Crystal  Space group  Case  observed  Theory  Work function [eV]
GaBi  -  (110) film, about 11 Å thick, with P for the outermost Bi  -  PBEsol  4.81
Pt3Hg  Pm-3m  (111) surface, 6.9 Å film  -  optB88-vdW  5.10
ordered W0.5Mo0.5(100)  Cmmm, No. 65  t_film = 7.9 Å  -  PBE  4.04
NbTiSi4(010)  Amm2, No. 38  t_film = 7.1 Å  -  PBEsol  4.42
Sr2CuO3 (distrontium cuprate)  Immm, No. 71  (001) surface, t_film = 12.7 Å  -  r2SCAN  1.98
rock salt zirconium mononitride(001)  Fm-3m, No. 225  t_film = 11.4 Å  ZrN (Fm-3m): work function 3.9 eV  PBEsol  2.39
Al4CuAu(100)  I422, No. 97  t_film = 12.3 Å  -  PBE  4.42
ZnSiCS  R3m  (11-20) surface, 4.9 Å film  -  PBEsol  4.64
AlBa2As  -  (010) film, thickness ≈ 8 Å, indices referred to the ordered cell, Sn substituted for the outermost Al  -  LDA  2.41
hexagonal molybdenum phosphide(11-20)  -  t_film = 8.1 Å  -  PBE  4.54
Cr2VTe4  C2/m  (001) surface, 12.3 Å film  -  PBE  4.76
NbSe2 (niobium diselenide)  -  V_Nb× center in a sheet, 36-atom host supercell  -  PBEsol  5.51